DFT results

When CrB-type NbB (Cmcm) is calculated with HSE06 (remark: not checked against measurements), the ballistic conductance per area (across the (001) plane) is 0.564 ×10¹⁵ S/m², the ballistic conductance per area (across the (100) plane) is 0.439 ×10¹⁵ S/m², the ballistic conductance per area (across the (010) plane) is 0.551 ×10¹⁵ S/m², the ballistic conductance per area (across the (110) plane) is 0.454 ×10¹⁵ S/m², the ballistic conductance per area (across the (101) plane) is 0.492 ×10¹⁵ S/m² and the ballistic conductance per area (across the (011) plane) is 0.563 ×10¹⁵ S/m².